DFT results

We ran r2SCAN on an O atom (bonded to 1 In, 1 Ga and 1 Zn; 3.85 Å from the defect) at an O vacancy holding one H (charge -1; as H on metal; the missing O was bonded to 1 In, 1 Ga and 2 Zn; nearest metals Ga at 1.7 Å, Zn at 1.9 Å, Zn at 1.9 Å, In at 2.6 Å and Ga at 3.2 Å) in amorphous In-Ga-Zn-O (In:Ga:Zn = 4:2:3) (remark: not checked against measurements; a learned potential made the glass; metals trap two of the electrons, and in HSE06 such forms are almost never as stable as charge +1; without the cell's charged background, about 0.2 eV higher per unit of positive charge; with the core hole its sign may differ) and found that its initial-state O 1s binding-energy shift (relative to its element's mean in the defect-free film) is -0.20 eV and its initial-state O 1s binding-energy shift (relative to the same atom without the defect) is 0.01 eV.